Calculated properties

crystal, space group, case, theory, remark, result
Pt7Ge, Fm-3m, +2% uniaxial strain along [110], DFT (PBEsol), -, electronic density of states near the Fermi level (within about 0.2 eV) 1.064 states/eV per atom; ΔE vs. the undeformed cell 2.024 meV per atom; uniaxial stress (tension positive) 2.206 GPa
CrPtPdNi, P2/m, -, r2SCAN meta-GGA, not the ground state, electronic density of states near the Fermi level (within about 0.2 eV) 1.117 states/eV per atom; ⟨vF⟩ 3.348 10⁵ m/s; spin polarisation of the electronic states near the Fermi level 24.00 %; largest on-site spin moment 3.458 μB
LaCuSTe, R-3m, -, DFT (PBEsol), -, me* 0.26 m_0
Mo2RhPt, Cmmm, -, LAK, -, electronic density of states near the Fermi level (within about 0.2 eV) 0.664 states/eV per atom; ⟨vF⟩ 5.005 10⁵ m/s